Computed values

Crystal & Symmetry & Case & Method & Remark & Result \\
\hline
GaN & - & Al–N complex (Al_Ga–Nᵢ), charge +2, spin 1/2, about C1 symmetry, nucleus: Ga with 4 N at 1.89 to 2.06 Å, 2.84 Å from the atom with the most spin & DD-PBE0 on HSE06 geometries & the isotropic part lacks core polarization & isotropic ⁶⁹Ga hyperfine coupling a 71.1 MHz; axial ⁶⁹Ga hyperfine coupling b (A∥ = a + 2b) 24.4 MHz \\
surface reaction Ru(C₂H₅)_ads → Ru(C₂H₄)_ads + H_ads on single-crystal Ru(0001) & - & - & rev-vdW-DF2 & this method puts whole depositions too far uphill & reaction energy (each species adsorbed separately) -0.35 eV \\
HCl/In₀.₅Ga₀.₅As(110), clean surface & - & adsorbed as the whole molecule, 0.69 per square nanometre & rev-vdW-DF2//r2SCAN+rVV10 & the same calculation in r2SCAN+rVV10 missed its lab check; the alloy is an ordered stand-in; at best metastable, as a reacted form is lower in r2SCAN+rVV10 & adsorption energy (negative if bound) -0.44 eV \\
amorphous-phase W₃₆Si₁₄N₅₀ & - & nonmagnetic calculation, bond cutoff 0.45 Å above the sum of the covalent radii & DFT-r2SCAN & a learned potential made the glass & mean number of Si neighbours of W 1.10; mean number of W neighbours of W 6.73 \\
alpha-MoB & - & r2SCAN lattice parameters and atomic positions & LAK & - & mean Fermi velocity 6.64 ×10⁵ m/s \\
one Re adatom on unsupported graphene with a four-atom hole (a C and its three first neighbours) whose 6 dangling bonds are each passivated by one H & - & - & r2SCAN+rVV10 & this method missed its lab check; a second code binds it more weakly & energy relative to the free atom (at the transition state for passing through) -1.44 eV \\
the aqueous cleavage of the Si-H bond of Si(SiH3)(NH2)(OH)-H (a cluster model of silicon with nitrogen) by F⁻ & - & 3 further explicit waters, etchant at 1 mol/L, associative path & ωB97M-V/C-PCM//B3LYP-D4 & this method missed its lab check & Gibbs energy of the third intermediate relative to the separated reactants (adduct, 25 °C) 14.0 kJ/mol; Gibbs energy of the fourth transition state relative to the separated reactants (Si-H breaks, 25 °C) 63.8 kJ/mol; Gibbs energy of the fourth intermediate relative to the separated reactants (with the bond broken and a new group on the center, 25 °C) 25.4 kJ/mol; Gibbs energy of the fifth transition state relative to the separated reactants (H transfer, 25 °C) 28.5 kJ/mol; Gibbs energy of the product complex relative to the separated reactants (25 °C) -62.2 kJ/mol \\
cubic diamond (C) & - & substitutional Se (Se_C), defects of charge +2 at 1 × 10²⁰ cm⁻³, no scattering by free electrons or holes & PBEsol (partly with r2SCAN force constants) + T-matrix and Boltzmann transport & the same calculation in r2SCAN missed its lab check on dopants that give free carriers; from a small supercell, whose images affect the defect strongly & mean phonon-defect scattering rate from the force-constant change alone (4 THz) 0.069 ns⁻¹; mean phonon-defect scattering rate from the force-constant change alone (6 THz) 0.38 ns⁻¹; mean phonon-defect scattering rate from the force-constant change alone (8 THz) 1.3 ns⁻¹; mean phonon-defect scattering rate from the force-constant change alone (12 THz) 9.4 ns⁻¹; mean phonon-defect scattering rate from the force-constant change alone (16 THz) 67 ns⁻¹; mean phonon-defect scattering rate from the force-constant change alone (24 THz) 54 ns⁻¹ \\
Pd(100) with one Pd atom 3.9 Å below the surface replaced by W & - & - & r2SCAN+rVV10 on rescaled rev-vdW-DF2 geometries & the same calculation in rev-vdW-DF2 missed its lab check on pure metals & substitution energy (W taken from solid W, Pd returned to solid Pd) -1.43 eV \\
isolated neutral O–Mo atom pair & - & lowest state found, impact parameter b = 0, vs. Ecm & scalar-relativistic r2SCAN & not checked against measurements & distance of closest approach (at 1 eV) 1.303 Å; distance of closest approach (at 3 eV) 1.263 Å; distance of closest approach (at 10 eV) 1.167 Å; distance of closest approach (at 30 eV) 1.022 Å; distance of closest approach (at 100 eV) 0.827 Å; distance of closest approach (at 300 eV) 0.643 Å \\
single rhodium adatom on rhodium (111) with indium on a quarter of the top-layer lattice sites & - & - & RPBE & not checked against measurements; the added element's arrangement is assumed & hopping diffusion barrier in the easiest direction 0.574 eV \\
boron-doped wurtzite GaN (8.33% of cation sites) & - & zero stress, one Ga₄₄B₄N₄₈ special quasirandom structure (SQS) & r2SCAN+rVV10 & - & volume per cation site 21.54 Å³; c/a ratio 1.630; mean internal parameter u 0.3770 \\
AbA BcB-stacked MoS₂ bilayer at 0° twist & - & 0.5 GPa pressure applied perpendicular to the layers, first letter is the lowest site, anion sites in capitals & DFT (LDA) & not checked against measurements & computed band gap 1.1 eV \\
gaseous Y(SiH3)3⁻ & - & doublet, anion of: tris(silyl)yttrium & ωB97X-D3(BJ) & - & Y-Si distance (center to ligand) 2.947 Å; smallest Si-Y-Si angle 112 degrees; largest Si-Y-Si angle 113 degrees \\
gas-phase dissociative ionization e⁻ + LaCl2(OiPr) → LaCl2 + OiPr⁺ (rearranged) + 2 e⁻ & - & - & ωB97M-V//ωB97X-D3(BJ) & not checked against measurements & thermochemical threshold energy at 0 K 10.68 eV \\
RhSi & Pnma, no. 62 & substitutional C on the Si site (C_Si) & PBEsol + defect scattering theory & not checked against measurements; only the initial slope, as a whole at.% may add far less & residual resistivity in the dilute limit (averaged over directions) 66.7 μΩ cm per at.% \\
*MoO₂Cl₂ → *MoOCl₂ + *O on Mo(110) predosed with chlorine to 5.3 atoms nm⁻² & - & 1.12 nm² surface supercell & harmonic transition-state theory on RPBE//rev-vdW-DF2 & the layer rearranges into a higher form than its reference, and a lower one may exist; may be too fast, as any rise to the separated fragments isn't counted & log10 of the reaction probability per collision from the gas (300 °C, if the layer doesn't block it) 0.0 \\
the gas-phase reaction Ti(C5Me5)(NEt2)3 → Ti(C5Me5)(NEt2)2 + NEt2 & - & - & a collision-limit estimate on ωB97M-V//PBE0-D3(BJ) & not checked against measurements & log10 of an upper bound on the high-pressure rate constant in s⁻¹ (200 °C) -2.6; log10 of an upper bound on the high-pressure rate constant in s⁻¹ (300 °C) 1.7; log10 of an upper bound on the high-pressure rate constant in s⁻¹ (400 °C) 4.6 \\
amorphous SiO2 with 4.1 OH per nm² & - & (1,3-cyclohexadiene)(p-cymene)ruthenium adsorbed, 1.45 nm² cell & r2SCAN+rVV10 & one patch of a glass that a learned potential made; the slab has a lower form & shortest distance from the molecule's Ru to the surface's H 2.72 Å; elongation of the molecule's most stretched Ru-C bond on adsorption 3 %; net Bader charge of the adsorbed molecule 0.10 e \\
nickel-doped ZrO₂, monoclinic P21/c polymorph, 3.12% cation-site substitution, 1.56% of O sites vacant as compensation & - & zero stress, one Zr₃₁NiO₆₃ special quasirandom structure (SQS) & DFT-r2SCAN & - & mean static permittivity (at fixed strain) 19.8; lowest principal static permittivity (at fixed strain) 16.6; middle principal static permittivity (at fixed strain) 20.7; highest principal static permittivity (at fixed strain) 22.0 \\
GeH4 adsorbed on bare NiAl(110) & - & coverage 1.08 per nm², intact & r2SCAN+rVV10 & at best metastable, as a reacted form is lower in r2SCAN+rVV10 & deformation energy of the surface 0.00 eV; deformation energy of the adsorbate 0.00 eV; interaction energy of the deformed adsorbate and surface -0.21 eV; nonlocal dispersion term of the adsorption energy -0.14 eV; zero-point energy change on adsorption 0.01 eV; highest harmonic wavenumber of the adsorbate 2160 cm-1 \\
NH₃ on the (211) surface of iridium & - & - & rev-vdW-DF2 & this method missed its lab check on binding energies & harmonic free energy of adsorption at 10 Pa (200 °C) -0.31 eV; harmonic free energy of adsorption at 10 Pa (300 °C) -0.09 eV; harmonic free energy of adsorption at 10 Pa (400 °C) 0.13 eV \\
NH₃ on the Si-terminated (111) surface of NiSi₂ & - & - & detailed balance with unit sticking on optB88-vdW//rev-vdW-DF2 & the same calculation in rev-vdW-DF2 missed its lab check on binding energies & log10 of the desorption rate constant in s⁻¹ (200 °C) 8.3; log10 of the desorption rate constant in s⁻¹ (300 °C) 9.5; log10 of the desorption rate constant in s⁻¹ (400 °C) 10.3 \\
reaction TaCl₅* + H* → TaCl₄* + HCl* on Si-terminated TaSi₂(10-12) & - & - & RPBE//rev-vdW-DF2 & this method puts whole depositions too far uphill & reaction energy (each species adsorbed separately) 0.71 eV \\